10-cation-layer free-standing (112̄0) slab of hexagonal wurtzite GaN (P63mc), with 1 H2O taken up on each face per 29 Å² cell by r2SCAN+rVV10 (remark: not checked against measurements) → interlayer relaxation between cation layers 1 and 2 relative to the bulk (numbered from the surface, averaged over both faces) -6.2 %, interlayer relaxation between cation layers 2 and 3 relative to the bulk (numbered from the surface, averaged over both faces) 1.8 %, interlayer relaxation between cation layers 3 and 4 relative to the bulk (numbered from the surface, averaged over both faces) -0.8 %, interlayer relaxation between cation layers 4 and 5 relative to the bulk (numbered from the surface, averaged over both faces) 0.2 %, interlayer relaxation between cation layers 5 and 6 relative to the bulk (numbered from the surface, averaged over both faces) -0.2 %
aluminium phosphide [No. 216], glide on (111) with slip vector 1/6[112̄], in the glide set, beside an intrinsic fault, as in twinning by PBEsol on r2SCAN geometries (remark: not checked against measurements) → γ_usf above the defect-free crystal, relaxed only along the plane normal 1429 mJ/m², generalised planar fault energy at full slip, measured from the fault-free crystal, with relaxation restricted to the normal direction 6.6 mJ/m²